DFT results

With r2SCAN, we obtain for an O atom (bonded to 2 In, 1 Ga and 1 Zn; 3.58 Å from the defect) at an O vacancy holding one H (charge +1; as H on metal; the missing O was bonded to 1 In and 2 Ga; nearest metals Ga at 1.7 Å, Ga at 1.9 Å, In at 2.2 Å, Ga at 3.4 Å and In at 3.4 Å) in amorphous In-Ga-Zn oxide (In:Ga:Zn = 1:4:1) (remark: not checked against measurements; a learned potential made the glass; without the cell's charged background, about 0.2 eV higher per unit of positive charge; with the core hole its sign may differ) an initial-state O 1s core-level shift (CLS) from the mean O binding energy in the defect-free film of 0.16 eV and an initial-state O 1s core-level shift (CLS) from the same atom's binding energy in the pristine structure of -0.08 eV.

Calculations on an O atom (bonded to 2 In and 2 Zn; 3.32 Å from the defect) at an O vacancy holding one H (charge -1; as H on metal; the missing O was bonded to 2 In and 1 Ga; nearest metals Ga at 2.1 Å, Ga at 2.3 Å, In at 2.6 Å, In at 2.8 Å and In at 3.5 Å) in amorphous InGaZnO4 with r2SCAN (remark: not checked against measurements; a learned potential made the glass; it may ionize in a larger cell; metals trap two of the electrons, and in HSE06 such forms are almost never as stable as charge +1; without the cell's charged background, about 0.2 eV higher per unit of positive charge; with the core hole its sign may differ) yield an initial-state O 1s core-level shift (CLS) from the mean O binding energy in the defect-free film of 0.00 eV and an initial-state O 1s core-level shift (CLS) from the same atom's binding energy in the pristine structure of -0.41 eV.

With r2SCAN, we obtain for an O atom (bonded to 2 In and 2 Zn; 3.63 Å from the defect) at an O vacancy (charge +2; the missing O was bonded to 1 In, 1 Ga and 2 Zn; nearest metals Zn at 2.1 Å, Zn at 2.2 Å, In at 2.4 Å, Ga at 2.5 Å and In at 3.0 Å) in In-Ga-Zn oxide (amorphous, 2:1:3 metal atomic ratio) (remark: not checked against measurements; a learned potential made the glass; without the cell's charged background, about 0.2 eV higher per unit of positive charge; with the core hole its sign may differ) an initial-state O 1s core-level shift (CLS) from the mean O binding energy in the defect-free film of -0.25 eV and an initial-state O 1s core-level shift (CLS) from the same atom's binding energy in the pristine structure of -0.18 eV.

Calculations on an O atom (neighbours Zn at 1.98 Å (which has 4 O), Zn at 2.00 Å (4 O), In at 2.09 Å (5 O), Zn at 2.16 Å (5 O); 2.48 Å from the defect) at interstitial H (charge -1; as H on metal; nearest metals Zn at 1.5 Å, Zn at 1.9 Å, Zn at 2.3 Å, In at 2.7 Å and Zn at 3.3 Å) in In-Ga-Zn oxide (amorphous, 2:1:2 metal atomic ratio) with r2SCAN (remark: not checked against measurements; a learned potential made the glass; usually not the lowest form at this charge; includes a lasting rearrangement of the glass; without the cell's charged background, about 0.2 eV higher per unit of positive charge; with the core hole its sign may differ) yield an initial-state O 1s core-level shift (CLS) from the mean O binding energy in the defect-free film of -0.44 eV and an initial-state O 1s core-level shift (CLS) from the same atom's binding energy in the pristine structure of -0.87 eV.

With r2SCAN, we obtain for an O atom (bonded to 2 Ga and 2 Zn; to 2 Ga and 1 Zn without the defect; 2.68 Å from the defect) at interstitial H (charge -1; as a hydroxyl; nearest metals Ga at 2.4 Å, Ga at 2.5 Å, Zn at 2.6 Å, Zn at 2.7 Å and In at 2.8 Å) in In-Ga-Zn oxide (amorphous, 1:3:2 metal atomic ratio) (remark: not checked against measurements; a learned potential made the glass; metals trap two of the electrons, and in HSE06 such forms are almost never as stable as charge +1; without the cell's charged background, about 0.2 eV higher per unit of positive charge; with the core hole its sign may differ) an initial-state O 1s core-level shift (CLS) from the mean O binding energy in the defect-free film of 0.41 eV and an initial-state O 1s core-level shift (CLS) from the same atom's binding energy in the pristine structure of 0.14 eV.

With r2SCAN, we obtain for an O atom (bonded to 3 Ga; 3.81 Å from the defect) at interstitial H (charge +1; as a hydroxyl; nearest metals In at 2.7 Å, Ga at 2.7 Å, In at 2.7 Å, Ga at 2.8 Å and In at 2.9 Å) in amorphous In-Ga mixed oxide with a molar In-to-Ga ratio of 1:1 (remark: not checked against measurements; a learned potential made the glass; includes a lasting rearrangement of the glass; without the cell's charged background, about 0.2 eV higher per unit of positive charge; with the core hole its sign may differ) an initial-state O 1s core-level shift (CLS) from the mean O binding energy in the defect-free film of 0.64 eV and an initial-state O 1s core-level shift (CLS) from the same atom's binding energy in the pristine structure of 0.17 eV.

With r2SCAN, we obtain for an O atom (neighbours Zn at 1.95 Å (which has 4 O), Zn at 1.99 Å (5 O), Zn at 2.06 Å (5 O), In at 2.16 Å (6 O)) in In-Ga-Zn oxide (amorphous, 1:1:2 metal atomic ratio) (no defects, quench #6) (remark: not checked against measurements; a learned potential made the glass) an initial-state O 1s core-level shift (CLS) from the mean O binding energy in the defect-free film of -0.37 eV.

With r2SCAN, we obtain for an O atom (bonded to 3 In and 1 Ga; to 2 In and 1 Ga without the defect; 2.74 Å from the defect) at an O vacancy (charge +2; the missing O was bonded to 4 In; nearest metals In at 2.0 Å, In at 2.2 Å, In at 2.5 Å, Ga at 3.2 Å and In at 3.5 Å) in amorphous In-Ga oxide (In:Ga = 1:2) (remark: not checked against measurements; a learned potential made the glass; includes a lasting rearrangement of the glass; without the cell's charged background, about 0.2 eV higher per unit of positive charge; with the core hole its sign may differ) an initial-state O 1s core-level shift (CLS) from the mean O binding energy in the defect-free film of -0.10 eV and an initial-state O 1s core-level shift (CLS) from the same atom's binding energy in the pristine structure of 0.43 eV.

Calculations on an O atom (bonded to 1 In and 2 Ga; 2.74 Å from the defect) at interstitial H (charge +1; as a hydroxyl; nearest metals Ga at 2.4 Å, In at 2.6 Å, Zn at 2.6 Å, Ga at 2.8 Å and In at 3.1 Å) in In-Ga-Zn oxide (amorphous, 3:2:1 metal atomic ratio) with r2SCAN (remark: not checked against measurements; a learned potential made the glass; without the cell's charged background, about 0.2 eV higher per unit of positive charge; with the core hole its sign may differ) yield an initial-state O 1s core-level shift (CLS) from the mean O binding energy in the defect-free film of -0.49 eV and an initial-state O 1s core-level shift (CLS) from the same atom's binding energy in the pristine structure of 0.10 eV.

Calculations on an O atom (bonded to 3 In; 2.60 Å from the defect) at an O vacancy holding two H (charge 0; as two H on metals; the missing O was bonded to 4 In; nearest metals In at 2.0 Å, In at 2.1 Å, In at 2.9 Å, In at 3.2 Å and In at 3.6 Å) in In2O3 in the amorphous phase with r2SCAN (remark: not checked against measurements; a learned potential made the glass; the structure isn't a minimum in HSE06; with the core hole its sign may differ) yield an initial-state O 1s core-level shift (CLS) from the mean O binding energy in the defect-free film of -0.06 eV and an initial-state O 1s core-level shift (CLS) from the same atom's binding energy in the pristine structure of -0.01 eV.

With r2SCAN, we obtain for an O atom (bonded to 3 Ga; to 2 Ga and 1 Zn without the defect; 3.00 Å from the defect) at interstitial H (charge -1; as H on metal; nearest metals Ga at 1.5 Å, Ga at 1.8 Å, Ga at 3.0 Å, Ga at 3.1 Å and Ga at 3.2 Å) in amorphous Ga-Zn mixed oxide with a molar Ga-to-Zn ratio of 5:1 (remark: not checked against measurements; a learned potential made the glass; usually not the lowest form at this charge; without the cell's charged background, about 0.2 eV higher per unit of positive charge; with the core hole its sign may differ) an initial-state O 1s core-level shift (CLS) from the mean O binding energy in the defect-free film of 0.11 eV and an initial-state O 1s core-level shift (CLS) from the same atom's binding energy in the pristine structure of 0.07 eV.

With r2SCAN, we obtain for an O atom (bonded to 2 Ga and 2 Zn; 2.92 Å from the defect) at an O vacancy (charge 0; the missing O was bonded to 2 Ga and 1 Zn; nearest metals Zn at 1.5 Å, Ga at 1.6 Å, Ga at 2.3 Å, Ga at 2.5 Å and Ga at 3.4 Å) in In-Ga-Zn oxide (amorphous, 2:1:1 metal atomic ratio) (remark: not checked against measurements; a learned potential made the glass; with the core hole its sign may differ) an initial-state O 1s core-level shift (CLS) from the mean O binding energy in the defect-free film of 0.34 eV and an initial-state O 1s core-level shift (CLS) from the same atom's binding energy in the pristine structure of -0.07 eV.

Calculations on an O atom (bonded to 4 Zn; 2.62 Å from the defect) at interstitial H (charge -1; as H on metal; nearest metals Zn at 1.7 Å, In at 1.9 Å, Zn at 2.5 Å, Zn at 3.2 Å and In at 3.3 Å) in amorphous In-Zn mixed oxide with a molar In-to-Zn ratio of 1:1 with r2SCAN (remark: not checked against measurements; a learned potential made the glass; usually not the lowest form at this charge; without the cell's charged background, about 0.2 eV higher per unit of positive charge; with the core hole its sign may differ) yield an initial-state O 1s core-level shift (CLS) from the mean O binding energy in the defect-free film of 0.18 eV and an initial-state O 1s core-level shift (CLS) from the same atom's binding energy in the pristine structure of -0.21 eV.

Calculations on an O atom (bonded to 1 In, 1 Ga and 1 Zn; 2.60 Å from the defect) at an O vacancy holding one H (charge +1; as H on metal; the missing O was bonded to 1 In, 1 Ga and 1 Zn; nearest metals Ga at 1.8 Å, In at 2.0 Å, Zn at 2.8 Å, In at 3.4 Å and Zn at 3.7 Å) in In-Ga-Zn oxide (amorphous, 5:1:6 metal atomic ratio) with r2SCAN (remark: not checked against measurements; a learned potential made the glass; without the cell's charged background, about 0.2 eV higher per unit of positive charge; with the core hole its sign may differ) yield an initial-state O 1s core-level shift (CLS) from the mean O binding energy in the defect-free film of 0.66 eV and an initial-state O 1s core-level shift (CLS) from the same atom's binding energy in the pristine structure of 0.32 eV.

Calculations on an O atom (bonded to 4 Zn; 3.10 Å from the defect) at interstitial H (charge -1; as H on metal; nearest metals Zn at 1.7 Å, Zn at 1.8 Å, Zn at 2.5 Å, Zn at 2.6 Å and Zn at 3.0 Å) in amorphous In-Zn mixed oxide with a molar In-to-Zn ratio of 1:3 with r2SCAN (remark: not checked against measurements; a learned potential made the glass; usually not the lowest form at this charge; includes a lasting rearrangement of the glass; without the cell's charged background, about 0.2 eV higher per unit of positive charge; with the core hole its sign may differ) yield an initial-state O 1s core-level shift (CLS) from the mean O binding energy in the defect-free film of -0.09 eV and an initial-state O 1s core-level shift (CLS) from the same atom's binding energy in the pristine structure of 0.20 eV.

Calculations on an O atom (bonded to 3 In; 3.84 Å from the defect) at an O vacancy (charge +2; the missing O was bonded to 4 In; nearest metals In at 2.2 Å, In at 2.2 Å, In at 2.7 Å, In at 3.4 Å and In at 3.7 Å) in In-Ga-Zn oxide (amorphous, 4:1:1 metal atomic ratio) with r2SCAN (remark: not checked against measurements; a learned potential made the glass; includes a lasting rearrangement of the glass; without the cell's charged background, about 0.2 eV higher per unit of positive charge; with the core hole its sign may differ) yield an initial-state O 1s core-level shift (CLS) from the mean O binding energy in the defect-free film of -0.53 eV and an initial-state O 1s core-level shift (CLS) from the same atom's binding energy in the pristine structure of -0.34 eV.

Calculations on an O atom (bonded to 2 In and 2 Zn; 3.02 Å from the defect) at an O vacancy (charge 0; the missing O was bonded to 3 In and 1 Zn; nearest metals Zn at 1.5 Å, In at 2.0 Å, In at 2.4 Å, In at 2.7 Å and In at 3.4 Å) in In-Ga-Zn oxide (amorphous, 3:1:2 metal atomic ratio) with r2SCAN (remark: not checked against measurements; a learned potential made the glass; includes a lasting rearrangement of the glass; with the core hole its sign may differ) yield an initial-state O 1s core-level shift (CLS) from the mean O binding energy in the defect-free film of 0.23 eV and an initial-state O 1s core-level shift (CLS) from the same atom's binding energy in the pristine structure of -0.23 eV.

With r2SCAN, we obtain for an O atom (bonded to 2 In and 1 Ga; 2.73 Å from the defect) at an O vacancy (charge 0; the missing O was bonded to 3 In and 1 Ga; nearest metals In at 2.1 Å, In at 2.1 Å, Ga at 2.2 Å, In at 2.4 Å and In at 2.6 Å) in In-Ga-Zn oxide (amorphous, 3:1:1 metal atomic ratio) (remark: not checked against measurements; a learned potential made the glass; it may ionize in a larger cell; with the core hole its sign may differ) an initial-state O 1s core-level shift (CLS) from the mean O binding energy in the defect-free film of 0.01 eV and an initial-state O 1s core-level shift (CLS) from the same atom's binding energy in the pristine structure of 0.22 eV.

With r2SCAN, we obtain for an O atom (bonded to 3 In and 1 Zn; 3.94 Å from the defect) at interstitial H (charge +1; as a hydroxyl; nearest metals Zn at 2.4 Å, Zn at 2.4 Å, Zn at 2.6 Å, Zn at 2.7 Å and Zn at 2.7 Å) in amorphous In-Zn oxide (In:Zn = 1:5) (remark: not checked against measurements; a learned potential made the glass; without the cell's charged background, about 0.2 eV higher per unit of positive charge; with the core hole its sign may differ) an initial-state O 1s core-level shift (CLS) from the mean O binding energy in the defect-free film of 0.04 eV and an initial-state O 1s core-level shift (CLS) from the same atom's binding energy in the pristine structure of 0.04 eV.

With r2SCAN, we obtain for an O atom (bonded to 3 In and 1 Zn; 3.71 Å from the defect) at an O vacancy holding two H (charge 0; as two H on metals; the missing O was bonded to 4 In; nearest metals In at 2.1 Å, In at 2.2 Å, In at 2.7 Å, In at 3.0 Å and In at 3.5 Å) in amorphous In-Zn oxide (In:Zn = 2:1) (remark: not checked against measurements; a learned potential made the glass; the structure isn't a minimum in HSE06; with the core hole its sign may differ) an initial-state O 1s core-level shift (CLS) from the mean O binding energy in the defect-free film of -0.04 eV and an initial-state O 1s core-level shift (CLS) from the same atom's binding energy in the pristine structure of 0.05 eV.

With r2SCAN, we obtain for an O atom (bonded to 2 In and 1 Ga; 3.47 Å from the defect) at an O vacancy (charge 0; the missing O was bonded to 2 In, 1 Ga and 1 Zn; nearest metals In at 1.6 Å, In at 2.0 Å, Zn at 2.5 Å, Ga at 2.8 Å and Zn at 3.6 Å) in amorphous In-Ga-Zn oxide (In:Ga:Zn = 5:1:3) (remark: not checked against measurements; a learned potential made the glass; with the core hole its sign may differ) an initial-state O 1s core-level shift (CLS) from the mean O binding energy in the defect-free film of 0.16 eV and an initial-state O 1s core-level shift (CLS) from the same atom's binding energy in the pristine structure of -0.06 eV.

With r2SCAN, we obtain for an O atom (neighbours Ga at 1.86 Å (which has 4 O), In at 2.05 Å (5 O), In at 2.28 Å (6 O), In at 2.57 Å (6 O); 2.08 Å from the defect) at an O vacancy (charge +2; the missing O was bonded to 2 In and 1 Ga; nearest metals In at 2.0 Å, In at 2.2 Å, Ga at 2.3 Å, In at 3.6 Å and Zn at 3.8 Å) in In-Ga-Zn oxide (amorphous, 10:1:1 metal atomic ratio) (remark: not checked against measurements; a learned potential made the glass; includes a lasting rearrangement of the glass; without the cell's charged background, about 0.2 eV higher per unit of positive charge; with the core hole its sign may differ) an initial-state O 1s core-level shift (CLS) from the mean O binding energy in the defect-free film of 0.49 eV and an initial-state O 1s core-level shift (CLS) from the same atom's binding energy in the pristine structure of 0.76 eV.

Calculations on an O atom (bonded to 2 In and 1 Ga; 3.47 Å from the defect) at an O vacancy (charge 0; the missing O was bonded to 2 In and 1 Ga; nearest metals In at 1.5 Å, In at 1.8 Å, Ga at 1.9 Å, Ga at 3.5 Å and In at 3.6 Å) in amorphous In-Ga mixed oxide with a molar In-to-Ga ratio of 2:1 with r2SCAN (remark: not checked against measurements; a learned potential made the glass; with the core hole its sign may differ) yield an initial-state O 1s core-level shift (CLS) from the mean O binding energy in the defect-free film of 0.06 eV and an initial-state O 1s core-level shift (CLS) from the same atom's binding energy in the pristine structure of -0.01 eV.

Calculations on an O atom (bonded to 1 Ga and 2 Zn; 3.97 Å from the defect) at interstitial H (charge -1; as H on metal; nearest metals Ga at 1.6 Å, Zn at 2.0 Å, Zn at 2.1 Å, Zn at 3.2 Å and Zn at 3.3 Å) in amorphous In-Ga-Zn oxide (In:Ga:Zn = 1:3:6) with r2SCAN (remark: not checked against measurements; a learned potential made the glass; usually not the lowest form at this charge; without the cell's charged background, about 0.2 eV higher per unit of positive charge; with the core hole its sign may differ) yield an initial-state O 1s core-level shift (CLS) from the mean O binding energy in the defect-free film of -0.43 eV and an initial-state O 1s core-level shift (CLS) from the same atom's binding energy in the pristine structure of 0.07 eV.

Calculations on an O atom (bonded to 1 Ga and 3 Zn; 3.77 Å from the defect) at interstitial H (charge -1; as a hydroxyl; nearest metals Ga at 2.4 Å, Zn at 2.5 Å, Zn at 2.5 Å, Zn at 2.6 Å and Zn at 3.0 Å) in amorphous Ga-Zn mixed oxide with a molar Ga-to-Zn ratio of 1:5 with r2SCAN (remark: not checked against measurements; a learned potential made the glass; it may ionize in a larger cell; metals trap two of the electrons, and in HSE06 such forms are almost never as stable as charge +1; includes a lasting rearrangement of the glass; without the cell's charged background, about 0.2 eV higher per unit of positive charge; with the core hole its sign may differ) yield an initial-state O 1s core-level shift (CLS) from the mean O binding energy in the defect-free film of 0.16 eV and an initial-state O 1s core-level shift (CLS) from the same atom's binding energy in the pristine structure of -0.04 eV.

Calculations on an O atom (bonded to 1 In and 2 Ga; 1.82 Å from the defect) at interstitial H (charge -1; as a hydroxyl; nearest metals Ga at 2.5 Å, Ga at 2.6 Å, Zn at 2.6 Å, In at 2.8 Å and Ga at 2.8 Å) in In-Ga-Zn oxide (amorphous, 1:2:1 metal atomic ratio) with r2SCAN (remark: not checked against measurements; a learned potential made the glass; it may ionize in a larger cell; metals trap two of the electrons, and in HSE06 such forms are almost never as stable as charge +1; without the cell's charged background, about 0.2 eV higher per unit of positive charge; with the core hole its sign may differ) yield an initial-state O 1s core-level shift (CLS) from the mean O binding energy in the defect-free film of 0.09 eV and an initial-state O 1s core-level shift (CLS) from the same atom's binding energy in the pristine structure of 0.22 eV.

Calculations on an O atom (bonded to 1 In and 3 Ga; 2.78 Å from the defect) at an O vacancy (charge 0; the missing O was bonded to 1 In and 2 Ga; nearest metals In at 1.5 Å, Ga at 1.8 Å, Ga at 2.5 Å, Ga at 3.4 Å and Ga at 3.7 Å) in amorphous In-Ga mixed oxide with a molar In-to-Ga ratio of 1:5 with r2SCAN (remark: not checked against measurements; a learned potential made the glass; with the core hole its sign may differ) yield an initial-state O 1s core-level shift (CLS) from the mean O binding energy in the defect-free film of -0.37 eV and an initial-state O 1s core-level shift (CLS) from the same atom's binding energy in the pristine structure of -0.39 eV.